Calculated properties

Q: What does r2SCAN-D4/SMD//B3LYP-D4 with no outer waters give for the displacement of H<sub>2</sub>O from [V(H<sub>2</sub>O)<sub>6</sub>]³⁺ by NH<sub>3</sub> to form [V(NH<sub>3</sub>)(H<sub>2</sub>O)<sub>5</sub>]³⁺ in aqueous solution (remark: the same calculation in ωB97M-V/SMD missed its lab check; the method's mean absolute error on like measurements is 8.8 log units)?
A: The log10 of the binding constant at 25 °C is 6.2.

Q: What does HISS give for the B<sub>Si</sub>–V<sub>Si</sub> complex in 4H-SiC [P6<sub>3</sub>mc] (at two h-type Si lattice sites, spin moment 2 μB in the -1 charge state and 3 μB in the -2 charge state, the -1 state being metastable rather than the lowest-energy form) (remark: may be a broken-symmetry spin state; the spin is unsure; the pair isn't bound at some charges; such barriers missed their lab check, and real ones can be far lower)?
A: The classical capture barrier from the configuration-coordinate curves (electron capture at charge -1) is 1.64 eV and the Marcus capture barrier (electron capture at charge -1) is 1.33 eV.

Task: estimate the r²SCAN result for an In atom (with a share of the trapped electrons; neighbours O at 2.14, 2.20, 2.26, 2.26 and 2.40 Å; nearest metal Zn at 2.85 Å; 2.25 Å from the defect) at an O vacancy (charge 0; the missing O was bonded to 2 In, 1 Ga and 1 Zn; nearest metals Zn at 1.4 Å, In at 2.3 Å, In at 2.4 Å, Ga at 2.4 Å and Zn at 3.5 Å) in a-InGaZnO (In:Ga:Zn = 2:1:1) (remark: such values missed their lab check, which had only other elements; a learned potential made the glass; it may ionize in a larger cell).
Answer: quadrupole coupling C_Q of ¹¹⁵In -230 MHz and field-gradient asymmetry η 0.63

Task: estimate the rev-vdW-DF2//r2SCAN+rVV10 result for the reaction O-H* + MoCl5 → O-MoCl4* + HCl at a full inhibitor layer of bis(dimethylamino)dimethylsilane (bound by SiMe2(NMe2)2 + H* → SiC4H12N* + C2H7N; 2.0 per nm²) on amorphous TiO2 with 4.1 OH per nm² (1.46 nm² cell) (remark: not checked against measurements; one patch of a glass that a learned potential made; the adsorbed precursor is ionized, so this holds only at about one per cell).
Answer: activation barrier (from the adsorbed state) 0.68 eV

Q: What does PBEsol on rescaled r2SCAN geometries (VASP) give for N interstitial at the (111) intrinsic stacking fault in Ru [Fm-3m] (remark: not checked against measurements)?
A: The segregation energy (on the lowest site in the fault, negative if bound) is 1.029 eV and the segregation energy (on the lowest site near the fault, negative if bound) is 0.101 eV.

Task: estimate the rev-vdW-DF2 result for SiCl2F2 adsorbed on Si-terminated Mo3Si(110).
Answer: F-Si bond length within the adsorbate 1.58 Å and longest Si-Cl bond length within the adsorbate 2.03 Å

Task: estimate the ωB97M-V//ωB97X-D3(BJ) result for the gas-phase dissociative ionization e⁻ + SiCl2(OiPr) → SiCl2 + OiPr⁺ (rearranged) + 2 e⁻ (remark: not checked against measurements).
Answer: thermochemical threshold energy at 0 K 8.51 eV

Q: What does r²SCAN give for AlN (wurtzite), Ca content 16.7% and Hf content 16.7% of cation sites ((0001) layer biaxially strained by +1%, one Al<sub>32</sub>Ca<sub>8</sub>Hf<sub>8</sub>N<sub>48</sub> quasirandom cell, no configurational averaging) (remark: not checked against measurements)?
A: The static permittivity perpendicular to c (at fixed strain) is 9.83 and the static permittivity along c (at fixed strain) is 13.13.

Q: What does PW6B95-D3(BJ)//ωB97X-D3(BJ) give for the gas-phase ligand exchange Rh(CH2CHCH2)3 + Al(CH3)3 → Rh(CH2CHCH2)2(CH3) + Al(CH2CHCH2)(CH3)2 (remark: not checked against measurements; the saddle lies below the separated products; part of the path wasn't followed, so the barrier may be higher; a lower saddle may exist)?
A: The activation enthalpy at 298 K (from separated reactants, singlet path) is 46.0 kJ/mol.

Task: estimate the r²SCAN result for tungsten diffusion by exchange with a vacancy in hafnium nitride (HfN) [Fm-3m] (substitutional on the Hf site, paired with V_Hf).
Answer: Bader charge of W (at the transition state) 1.32 e, magnetic moment of W (at the transition state) 0.27 μB, relaxation volume (at the transition state) 2.9 Å³ and shortest W-N distance (at the transition state) 1.95 Å

Task: estimate the r2SCAN+rVV10 on rescaled rev-vdW-DF2 geometries result for Mg in place of one Ti atom 4.2 Å below the Al-terminated γ-TiAl(110) surface (indices of the four-atom cell) (remark: the same calculation in rev-vdW-DF2 missed its lab check on pure metals; the slab may have a lower magnetic state).
Answer: substitution energy (Mg taken from solid Mg, Ti returned to solid Ti) 0.89 eV

Task: estimate the optB88-vdW//ωB97M-V result for the gas-phase reaction SiClI3 → SiClI + I2 (remark: the same calculation in ωB97M-V missed its lab check on main-group barriers).
Answer: activation enthalpy at 298 K (one step) 249.4 kJ/mol

Q: What does transition-state theory on rev-vdW-DF2//r2SCAN+rVV10 give for the reaction Hf(OtBu)4 → C16H35HfO4* + H* (by C-H scission; Hf(OtBu)4 = tetrakis(tert-butoxo)hafnium) at a full inhibitor layer of butanal (bound by butanal → C4H7O* + ½ H2; 4.0 per nm²), less one molecule per cell, on bare W(110) (1.48 nm² cell, gas at 10 Pa) (remark: not checked against measurements; with estimated vibrations)?
A: The Arrhenius activation energy of the reaction from the adsorbed state (250 °C) is 0.79 eV, the log10 of the rate constant of the reaction from the adsorbed state in s⁻¹ (250 °C) is 2.1, the log10 of the reverse rate constant in s⁻¹ (250 °C) is 6.3 and the log10 of the reaction probability per collision (250 °C) is -10.6.

Task: estimate the r²SCAN result for the chlorine-on-oxygen substitutional defect in amorphous indium-gallium-zinc oxide (In:Ga:Zn molar ratio of 1:2:1) (averaged over sites, E<sub>F</sub> = CBM, ½Cl<sub>2</sub> and ½O<sub>2</sub> references) (remark: a learned potential made the glass; not checked against measurements).
Answer: formation energy (charge +1) 1.37 eV

Task: estimate the RPBE//rev-vdW-DF2 result for Al(Me-amd)(CH<sub>3</sub>)<sub>2</sub>/NiAl(110) (Al/Ni termination) (Me-amd: N,N'-dimethylacetamidinate) (remark: the same calculation in rev-vdW-DF2 missed its lab check).
Answer: adsorption energy (negative if bound) 0.41 eV and formation energy (against Al(s), CH4(g), NH3(g) and H2(g)) 6.05 eV

Q: What does one-shot HSE06 on r2SCAN+rVV10 orbitals and geometries give for a slab model of the orthorhombic Pca21 Hf<sub>0.5</sub>Zr<sub>0.5</sub>O<sub>2</sub> (111) surface (free-standing, 5 cation layers) (polar axis c, Hf and Zr in alternate planes, with 1 × (3 O replaced by 2 N) on each face per 45 Å² cell) (remark: not checked against measurements)?
A: The energy of the crystal that it was cut from relative to the bulk monoclinic (P21/c) phase is 66.1 meV per cation and the change in ionisation energy from the bare film (from the bulk band edge, mean of both faces) is -0.75 eV.

Q: What does transition-state theory on RPBE//r2SCAN+rVV10 give for the reaction O-WF5* + H2O2 → O-WF4(OOH)* + HF (co-reactant's ligand exchange; following O-H* + WF6 → O-WF5* + HF; the grafted W is bonded to one O of the surface) on α-cristobalite SiO<sub>2</sub>(101) with single silanols (one OH per surface Si) at 4.9 per nm² (1.63 nm² slab cell) (remark: r2SCAN+rVV10 missed its lab check on barriers; a lower path may exist; the products lie above the transition state)?
A: The log10 of the rate of crossing the barrier in s⁻¹ (from the gas at 1 Torr, per free site, 100 °C) is -13.9, the log10 of the rate of crossing the barrier in s⁻¹ (from the gas at 1 Torr, per free site, 200 °C) is -11.2, the log10 of the rate of crossing the barrier in s⁻¹ (from the gas at 1 Torr, per free site, 300 °C) is -9.3, the log10 of the rate of crossing the barrier in s⁻¹ (from the gas at 1 Torr, per free site, 400 °C) is -8.1, the log10 of the rate constant of crossing the barrier in s⁻¹ (from the adsorbed state, 100 °C) is -6.0 and the log10 of the rate constant of crossing the barrier in s⁻¹ (from the adsorbed state, 200 °C) is -2.5.

Q: What does LAK on r2SCAN geometries give for a Zn atom (neighbours O at 1.88, 1.92, 2.02 and 2.08 Å; H at 1.74 Å; nearest metal Zn at 2.71 Å; 1.74 Å from the defect) at interstitial H (charge 0; as H on metal; nearest metals Zn at 1.7 Å, Zn at 2.0 Å, In at 3.1 Å, Ga at 3.1 Å and Zn at 3.3 Å) in amorphous In-Ga-Zn oxide (In:Ga:Zn = 2:1:2) (remark: a learned potential made the glass; the structure isn't a minimum in HSE06; the isotropic part lacks core polarization; this form is never the stable one in HSE06)?
A: The isotropic ⁶⁷Zn hyperfine coupling is -53.6 MHz, the principal ⁶⁷Zn hyperfine value (smallest in size) is -41.1 MHz, the principal ⁶⁷Zn hyperfine value (middle in size) is -44.5 MHz and the principal ⁶⁷Zn hyperfine value (largest in size) is -75.2 MHz.

Q: What does harmonic transition-state theory on r2SCAN+rVV10//rev-vdW-DF2 give for Al(CH<sub>3</sub>CH(CH<sub>2</sub>)CH<sub>3</sub>)Br<sub>2</sub>* → Al(CH<sub>3</sub>CH(CH<sub>2</sub>)CH<sub>3</sub>)Br* + Br* on the Al/Sc-terminated Al<sub>3</sub>Sc(111) surface (remark: the same calculation in rev-vdW-DF2 missed its lab check on barriers)?
A: The log10 of the forward rate constant in s⁻¹ (200 °C) is 11.4, the log10 of the forward rate constant in s⁻¹ (300 °C) is 11.5, the log10 of the forward rate constant in s⁻¹ (400 °C) is 11.6, the log10 of the backward rate constant in s⁻¹ (300 °C, per site at unit coverages) is 9.5 and the log10 of the reaction probability per collision from the gas (300 °C) is 0.0.

Task: estimate the HSE result for a Fe<sub>i</sub> center in 2H-WS<sub>2</sub> [P6<sub>3</sub>/mmc] (remark: a lower state may be missing; this method missed its lab check on levels).
Answer: zero phonon line (hole capture at charge 0) 1.35 eV, relaxation energy (hole capture at charge 0) 0.17 eV, mean phonon energy (hole capture at charge 0) 35 meV, lower bound on the Huang Rhys factor (hole capture at charge 0) 5.1, classical barrier to nonradiative capture (hole capture at charge 0) 1.99 eV and emission peak if radiative (hole capture at charge 0) 1.18 eV

Task: estimate the r²SCAN result for polar orthorhombic (Pca21) HfO<sub>2</sub> with Ca on 6.25% of the cation sites and compensating vacancies on 3.12% of the O sites ((001) film with ε<sub>xx</sub> = ε<sub>yy</sub> = -2% in the film plane, one quasirandom Hf<sub>30</sub>Ca<sub>2</sub>O<sub>62</sub> supercell, monodomain, index 1 for the long axis, index 3 for the polarization direction relative to fluorite) (remark: not checked against measurements).
Answer: piezoelectric constant d33,f of a clamped film (along its normal) -1.24 pm/V

Task: estimate the GGA-PBEsol result for Nb4AlC3 [P63/mmc] (r2SCAN structure).
Answer: product ρλ of resistivity and mean free path (constant mean free path, along a) 18.6 ×10⁻¹⁶ Ω m², product ρλ of resistivity and mean free path (constant mean free path, along c) 39.5 ×10⁻¹⁶ Ω m² and product ρλ of resistivity and mean free path (constant mean free path, from the conductivity's mean over directions) 22.6 ×10⁻¹⁶ Ω m²

Task: estimate the r²SCAN result for an O atom (bonded to 1 In, 1 Ga and 1 Zn; 1.96 Å from the defect) at interstitial H (charge +1; as a hydroxyl; nearest metals Zn at 2.5 Å, In at 2.6 Å, In at 2.9 Å, In at 3.1 Å and Ga at 3.2 Å) in a-InGaZnO (In:Ga:Zn = 4:2:3) (remark: not checked against measurements; a learned potential made the glass; without the cell's charged background, about 0.2 eV higher per unit of positive charge; with the core hole its sign may differ).
Answer: initial-state O 1s binding-energy shift (relative to its element's mean in the defect-free film) 0.68 eV and initial-state O 1s binding-energy shift (relative to the same atom without the defect) 0.32 eV

Task: estimate the r2SCAN+rVV10 result for a slab model of the orthorhombic Pca21 ZrO<sub>2</sub> (100) surface (free-standing, 8 cation layers) (polar axis ∥ c, adsorbate-free) (remark: not checked against measurements).
Answer: mean bond length in cation layer 1 (counted from the surface, mean of both faces) 2.057 Å, mean bond length in cation layer 2 (counted from the surface, mean of both faces) 2.122 Å, mean bond length in cation layer 3 (counted from the surface, mean of both faces) 2.138 Å and mean bond length in cation layer 4 (counted from the surface, mean of both faces) 2.143 Å

Task: estimate the r2SCAN+rVV10 result for the reaction CoCp2 → Co(C5H5)* + C5H5* (CoCp2 = bis(cyclopentadienyl)cobalt) on bare Co(0001) (0.84 nm² cell) (remark: this method missed its lab check on barriers; crowded by its periodic images; from a constrained structure, not a true saddle; the adsorbed molecule has a nearly broken bond).
Answer: activation barrier (from the adsorbed state) 0.69 eV

Q: What does LAK on r2SCAN geometries give for an O atom (bonded to 1 In, 1 Ga and 2 Zn at 1.87 to 2.26 Å) in low-density a-InGaZnO<sub>4</sub> (ρ = 4.75 g/cm³) (sample 8, generated by quenching, no defect introduced) (remark: such values missed their lab check; a learned potential made the glass)?
A: The quadrupole coupling C_Q of ¹⁷O is -3.94 MHz.

Q: What does DLPNO-CCSD(T)/CBS//B3LYP-D4 plus ωB97M-V/SMD solvation with no outer waters and a literature proton hydration energy give for the acid dissociation [VO(C<sub>6</sub>H<sub>5</sub>O<sub>2</sub>)(OH)(H<sub>2</sub>O)<sub>2</sub>]⁺(aq) ⇌ [VO(C<sub>6</sub>H<sub>5</sub>O<sub>2</sub>)(OH)<sub>2</sub>](aq) + H<sub>2</sub>O + H⁺(aq) (ligand, in any protonation state: catecholate) (remark: the same calculation in ωB97M-V/SMD missed its lab check; the method's mean absolute error on like measurements is 4.4 log units)?
A: The pKa at 25 °C is -4.7.

Task: estimate the GGA-PBEsol result for polar orthorhombic (Pca21) HfO2 with Ta on 12.5% of the cation sites and N on 6.25% of the anion sites (stress-free, one quasi-random Hf28Ta4O60N4 cell) (remark: not checked against measurements).
Answer: calculated band gap (counting any defect levels) 3.12 eV

Task: estimate the PBEsol on HSE06 geometries result for a vacancy of P in zinc-blende GaP [F-43m] (charge +2, spin 1/2, about C3v symmetry) (remark: this charge is never the stable one).
Answer: net spin on all the Ga atoms 0.74 electrons and net spin on all the P atoms 0.26 electrons

Task: estimate the r2SCAN+rVV10 result for (cyclopentadienyl)tris(dimethylamido)hafnium adsorbed on a full inhibitor layer of pyrrole (bound by pyrrole + OH* → C4H4N* + H2O; 3.3 per nm²) on amorphous HfO<sub>2</sub> film surface with an areal OH density of 6.7/nm² (lateral cell area: 1.19 nm²) (remark: one patch of a glass that a learned potential made).
Answer: shortest distance from the molecule's H to an inhibitor's N 2.39 Å, height of the precursor's Hf above the undisturbed layer's top heavy atom 1.0 Å and net Bader charge of the adsorbed molecule -0.01 e

Task: estimate the LAK result for L12 NbZn3 [Pm-3m] (r2SCAN structure).
Answer: mean Fermi velocity 6.55 ×10⁵ m/s

Task: estimate the r2SCAN+rVV10 result for wurtzite AlN with 16.7% Y on the cation sublattice ((0001) layer biaxially strained by +1%, one Al<sub>40</sub>Y<sub>8</sub>N<sub>48</sub> quasirandom cell, no configurational averaging) (remark: this method missed its lab check).
Answer: electromechanical coupling kt² 12.1 %